Simulation summary

alpha-Al$_{2}$O$_{3}$ (R$\bar{3}$c), substitutional C on the Al site (CAl), charge -1, C3 symmetry by PBEsol at r2SCAN's lattice (remark: further local modes may be missing) → mean C–O distance (defect C to 3 O neighbours) 1.494 Å